Within DFT (r2SCAN), NaLiTa$_{2}$Se$_{4}$ in P$\bar{3}$m1 is found to have a volume of 19.1 Å³ per atom.